Computed values

Crystal & Space group & Theory & Remark & Result \\
\hline
In$_{2}$CrN$_{3}$ & C2/m & optPBE-vdW & - & mean atomic volume 11.9 Å³/atom \\
ordered In$_{0.25}$Ga$_{0.5}$Al$_{0.25}$P & I$\bar{4}$2m & DD-RSH-CAM & - & calculated direct band gap 2.289 eV \\
Mg4Sn3GeP8 & P1 & hybrid DFT (HSE06) & doubtful: two programs disagree under PBEsol & heat of formation -0.38 eV/atom \\
SrHfO3 & Cmcm & hybrid DFT (HSE06) & without LO-TO splitting & maximum zone-center phonon frequency (no LO-TO splitting) 743 1/cm \\